## H-passivated Si(100)-(2×1), each dimer atom bonded to one H, reaction Si-H* + ZrCl4 → Si-ZrCl3* + HCl (ligand exchange on a hydrogen-ended surface), 1.18 nm² supercell
RPBE//r2SCAN+rVV10 results
remark: not checked against measurements
activation barrier (from the adsorbed state): 1.66 eV
transition-state energy (relative to the separated reactants): 2.16 eV
reverse barrier (from the adsorbed products): 0.17 eV
overall barrier (largest rise from any state to a later one, desorption included): 2.16 eV

## OH-terminated amorphous TiO2 (4.1 OH nm⁻²), reaction C6H11O* + H* → C6H12O at a full inhibitor layer of 3-hexyne (bound by hexyne + H* → C6H11*; 2.7 per nm²), surface cell area 1.46 nm²
r2SCAN+rVV10 results
remark: this method missed its lab check on layers' densities and losses; one patch of a glass that a learned potential made
activation barrier: 0.81 eV
reaction energy (to the adsorbed products): 0.69 eV
reaction energy (to the separated products): 2.08 eV
desorption energy of the gaseous product: 1.39 eV